r²SCAN on r²SCAN+rVV10 geometries gives a free-standing Hf0.5Zr0.5O2 slab (parent phase: antipolar orthorhombic Pbca, orientation: (010), cation layers: 6) (2 H2O adsorbed on each side of the slab per 51 Å² cell, Hf and Zr on alternating planes, indexed to a 10.0 × 5.2 × 5.1 Å bulk cell) (remark: the same calculation in r2SCAN+rVV10 missed its lab check) a surface formation energy (mean of both faces, relative to the crystal and free H2O at 0 K) of 0.4 J/m² and an energy of adsorption on the initially bare film, per H2O (negative when energetically favoured) of -2.227 eV. PBEsol on r²SCAN+rVV10 geometries predicts that a slab model of the monoclinic HfO2 (-101) surface (P21/c, free-standing, 7 cation layers) (no adsorbates) (remark: not checked against measurements) has a surface formation energy (mean of both faces) of 1.5 J/m², a relative energy with the bulk monoclinic (P21/c) phase set to zero of 462.3 meV per cation and an absolute vacuum-level difference between the two surfaces of 0.00 eV. LDA on r²SCAN+rVV10 geometries gives a free-standing (100) film of 6 cation layers cut from rutile (P42/mnm) TiO2 (2×2 cell, with 5 H2O taken up on each face per 54 Å² cell) (remark: the same calculation in r2SCAN+rVV10 missed its lab check) a surface formation energy (mean of both faces, relative to the crystal and free H2O at 0 K) of -0.9 J/m² and an energy of adsorption on the initially bare film, per H2O (negative when energetically favoured) of -1.335 eV. r²SCAN on r²SCAN+rVV10 geometries predicts that a slab model of the orthorhombic Pca21 ZrO2 (011) surface (free-standing, 8 cation layers) (substitutional N (positive side) and F (negative side) on O sites, 1 of each per 38 Å², polar c-axis) (remark: not checked against measurements) has a surface formation energy (mean of both faces, relative to the crystal and free HF and NH3 and H2O at 0 K) of 1.7 J/m², an energy relative to the bulk monoclinic (P21/c) phase and free HF and NH3 and H2O at 0 K of 554.8 meV per cation, an E_rel of the parent crystal (reference: bulk monoclinic P21/c) of 50.0 meV per cation and an E_vac(P+ face) − E_vac(P− face) of -0.04 eV. optB88-vdW//rev-vdW-DF2 gives the orthorhombic Rh2Si (011) surface [#62] (outer planes as cut: Si2/Rh2/Rh2/Rh2 at depths of 0.0/0.1/1.1/1.4 Å, axes: 5.5 × 3.9 × 7.4 Å) (remark: not checked against measurements) a surface formation energy of 2.3 J/m². PBEsol on r²SCAN+rVV10 geometries gives a free-standing (100) film of 8 cation layers cut from rutile (P42/mnm) SnO2 (bare) (remark: not checked against measurements) a surface formation energy (mean of both faces) of 1.3 J/m², a relative energy E_rel (bulk P42/mnm rutile = 0) of 300.3 meV per cation and an absolute vacuum-level difference between the two surfaces of 0.01 eV. rev-vdW-DF2 predicts that the (101) surface of ZrAl3 [I4/mmm] (outer planes as cut: Al/Al/Al/Zr at depths of 0.0/0.5/1.0/1.5 Å, axes: 4.0 × 4.0 × 17.3 Å) (remark: not checked against measurements) has a surface formation energy (at mid-range chemical potentials) of 1.9 J/m², a surface formation energy (Al-poor limit) of 2.0 J/m² and a surface formation energy (Al-rich limit) of 1.9 J/m². LDA on r²SCAN+rVV10 geometries predicts that an unsupported 8-cation-layer slab model of the (0001) surface of α-Al2O3 (corundum, R-3c) (orientation given for a 4.8 × 4.8 × 13.0 Å bulk cell, each surface carrying 1 adsorbed NH3 per 20 Å²) (remark: not checked against measurements) has a surface formation energy (mean of both faces, relative to the crystal and free NH3 at 0 K) of 0.8 J/m², a ΔE vs. bulk α phase (R-3c) + free NH3 at 0 K of 119.7 meV per cation and an energy of adsorption on the initially bare film, per NH3 (negative when energetically favoured) of -1.513 eV.